Simulation summary

TiWO4 in Cmmm by PET-OMat-S (machine-learned potential) (remark: doubtful: it relaxed to a cell whose proportions differ from the given one's by over 8%) => lowest q = 0 optical phonon frequency ν_opt (minus sign if imaginary) -249.1 cm⁻¹
Ge2ZrSnO6 in R3m by MACE-MPA-0+D3(BJ) (machine-learned potential) => lowest q = 0 optical phonon frequency ν_opt (minus sign if imaginary) 71.76 cm⁻¹